[r²SCAN] hexagonal Zr6OsIn2 (P-62m, No. 189): volume = 22.1 Å³/atom
[r²SCAN] tetragonal LaBi2O4Br (P4/mmm, No. 123): static dielectric constant = 32.7
[PBEsol, with the gap widened to HSE06's] trigonal GaSe (P-3m1, No. 164), carriers: electrons: electronic permittivity with the gap widened to HSE06's = 6.6, static permittivity with the gap widened to HSE06's = 8.9
[r²SCAN] Pb2OIF (Cmme): density-of-states mass of the electrons = 0.345 mₑ, electron mass in the lightest direction = 0.272 mₑ, electron mass in the heaviest direction = 0.527 mₑ, electrons' distance to the next band at their edge = 0.22 eV, density-of-states mass of the holes = 5.319 mₑ, hole mass in the lightest direction = 0.89 mₑ
[r²SCAN] RbWB3O8 (P1): formation energy = -2.46 eV/atom
[r²SCAN] monoclinic Sr3O(O2)2 (C2/m, No. 12): electronic permittivity = 3.24, lowest optical vibration at Γ = -13 cm⁻¹, highest vibration at Γ, with the longitudinal shift = 958 cm⁻¹
[r2SCAN+rVV10] hexagonal BaLaAgBr6 (P-6, No. 174): static dielectric constant = 10.5
[r²SCAN] monoclinic LaAgNb4O12 (P2/c, No. 13): formation energy = -2.84 eV/atom